1. LaOs4As12 (space group Im-3), at 9 GPa: DFT-PBEsol average DOS within approximately ±0.4 eV of the Fermi level 0.500 states/eV per atom
2. LiZrPdTl (space group P$\bar{4}$3m): DFT-PBEsol average DOS within approximately ±0.4 eV of the Fermi level 0.326 states/eV per atom
3. Ni$_5$Co$_2$Pt$_4$ (space group Cm): DFT-PBEsol average DOS within approximately ±0.4 eV of the Fermi level 1.317 states/eV per atom, spin polarization near the Fermi level -53.62 %, highest spin moment of any atom 1.908 μ_B
4. Cr$_4$SbP$_7$ (space group P1), at 10 GPa: DFT (r2SCAN) average DOS within approximately ±0.4 eV of the Fermi level 0.349 states/eV per atom
5. NbW2MoSe8 (space group Imm2): rev-vdW-DF2 average DOS within approximately ±0.4 eV of the Fermi level 0.360 states/eV per atom
6. Ti10B5CSi4 (space group Pm), +1% uniaxial strain along [100]: r²SCAN+D3(BJ) average DOS within approximately ±0.4 eV of the Fermi level 0.432 states/eV per atom, energy difference ΔE with respect to the unstrained lattice 0.585 meV/atom, stress along the uniaxial loading direction (positive for tension) 1.769 GPa
7. MgSc$_5$Ni$_3$Ag$_3$ (space group Imm2): DFT-PBEsol average DOS within approximately ±0.4 eV of the Fermi level 0.685 states/eV per atom
8. Co$_5$NiSe$_8$ (space group F$\bar{4}$3m), on the lattice of Co5NiS8: DFT (r2SCAN) average DOS within approximately ±0.4 eV of the Fermi level 0.449 states/eV per atom
9. IrCo$_6$Ag$_5$ (space group Cmmm): hybrid DFT (HSE06) average DOS within approximately ±0.4 eV of the Fermi level 0.290 states/eV per atom, spin polarization near the Fermi level -30.93 %, highest spin moment of any atom 2.151 μ_B
10. Pb3V2O7 (space group I4/mmm): DFT (r2SCAN) average DOS within approximately ±0.4 eV of the Fermi level 0.330 states/eV per atom, spin polarization near the Fermi level 98.48 %, highest spin moment of any atom 1.048 μ_B
11. Fe$_{14}$AlSn (space group Cmmm): hybrid DFT (HSE06) average DOS within approximately ±0.4 eV of the Fermi level 0.409 states/eV per atom, spin polarization near the Fermi level -43.97 %, highest spin moment of any atom 3.106 μ_B
12. Gd2AgPtAl8Ge4 (space group C2/m): DFT (r2SCAN) average DOS within approximately ±0.4 eV of the Fermi level 0.196 states/eV per atom, spin polarization near the Fermi level 8.03 %, highest spin moment of any atom 7.104 μ_B